First-principles data

Crystal  Space group  Case  Method  Remark  Electron affinity [eV]
Sr2TaMoO6(110) surface  I4/m, #87  terminated by Sr2O2 over O, from the bulk band edges  HSE06  -  0.51
Sr2MnTe2F2(110) surface  P-4m2, #115  terminated by Sr2Te2 over MnF2, from the bulk band edges  HSE06  -  2.49
BaIr2Si9(010) surface  C2/c, #15  terminated by half a plane of Si over Ba, from the bulk band edges  r2SCAN  -  4.26
Ni3Sn(PO4)4(001) surface  Pm, #6  terminated by O over P, O, 2 O, Ni, Ni, 2 O, O, P, O, O, P, O, 2 O and Sn, from the bulk band edges  r2SCAN  The electron affinity lies outside the usual range, so it may be wrong  8.64
BaAg2SnS4(010) surface  I222, #23  terminated by 2 S over BaAg2Sn, from the bulk band edges  HSE06  -  4.16
Ga4NbO8(010) surface  C2/m, #12  terminated by Ga4NbO8 over Ga4NbO8, from the bulk band edges  r2SCAN  -  4.19
ZnAl2GeN4(101) surface  I-42m, #121  terminated by half a plane of Zn over N, from the bulk band edges  HSE06  -  2.42
BiMg2O2(PO4)  Cmcm, #63  (110) surface plane, terminated by MgO over 2 O, from the bulk band edges  r2SCAN  -  2.51
CuCo4GaS8(110) surface  F-43m, #216  terminated by CuCo2GaS4 over 2 S, from the bulk band edges  r2SCAN  -  4.74
apatite-type Ba5Mn3O12F(0001) surface  -  terminated by half a plane of Ba over 3 O, from the bulk band edges  r²SCAN+U  -  2.14
BaSr2O3(001) surface  Immm, #71  terminated by half a plane of BaO over Sr, from the bulk band edges  HSE06  -  -0.04
Ba3In2O5F2(100) surface  I4/mmm, #139  terminated by Ba3In2O5F2 over Ba3In2O5F2, from the bulk band edges  HSE06  -  1.16
CdAs2 (cadmium diarsenide)  I4_122, #98  (100) surface plane, terminated by 2 As over As, from the bulk band edges  HSE06  -  4.59
Y3AsO6(110) surface  Cmc2_1, #36  terminated by Y over O, from the bulk band edges  HSE06  -  1.49
Ag2SiS3(100) surface  P2_1/c, #14  terminated by Ag over S, from the bulk band edges  r2SCAN  -  3.88
CuSiF6·4H2O  P21/c  (001) surface, ending in FH2 over FO, from the bulk band edges  r²SCAN+rVV10  -  4.54
BaCaGa4O8(010) surface  Imm2, #44  terminated by BaCaO2 over Ga2O3, from the bulk band edges  r2SCAN  -  1.42
LiCa3OsO6(10-11) surface  R-3c, #167  terminated by half a plane of LiCa over O, from the bulk band edges  r2SCAN  -  2.58
Cu2MgSiS4(001) surface  I-42m, #121  terminated by half a plane of Cu over 2 S, from the bulk band edges  HSE06  -  2.65
B-type dysprosium sesquioxide(20-1) surface  -  terminated by O over O and 2 Dy, from the bulk band edges  HSE06  4f levels left out  1.67
KNaEuNbO5(100) surface  P4/nmm, #129  terminated by 2 O over KNaEuNbO, from the bulk band edges  r2SCAN  -  3.20
Na5WO4N(110) surface  Cmc2_1, #36  terminated by half a plane of Na over N, O, half a plane of Na and NaWO, from the bulk band edges  HSE06  -  0.16
Ba2SiTe2S2(10-1) surface  P2_1/m, #11  terminated by Ba over Te, from the bulk band edges  r²SCAN+rVV10  -  2.36
La3ScO6(21-34) surface  R-3, #148  terminated by LaO over LaO and O, from the bulk band edges  HSE06  -  -0.26
CuAuF4  P-1  (100) surface, ending in half a plane of Cu over F, from the bulk band edges  r2SCAN  -  5.88
Ba3SiI2  Fddd  (001) surface, ending in half a plane of Ba over I, from the bulk band edges  HSE06  -  1.81
CuMnVO4(100) surface  Cmcm, #63  terminated by half a plane of O over CuMnVO2, 2 O and CuMnVO2, from the bulk band edges  HSE06  -  3.71
Hf3Ni4Sb4(101) surface  I-42m, #121  terminated by Ni over HfSb and Ni, from the bulk band edges  r2SCAN  -  3.68
Ba3ZnNb2O9 (barium zinc niobium oxide)  P-3m1, #164  (0001) surface plane, terminated by half a plane of Zn over BaO3, from the bulk band edges  r2SCAN  -  1.28
cobalt blue (CoAl2O4)  -  (110) surface plane, terminated by half a plane of Al over O, from the bulk band edges  r²SCAN+U  -  2.21
Cu2InGaTe4(101) surface  I-4, #82  terminated by Cu over Te, from the bulk band edges  r²SCAN+rVV10  -  4.14
BiCuSF2(001) surface  Cmcm, #63  terminated by half a plane of Cu over F, from the bulk band edges  HSE06  -  4.49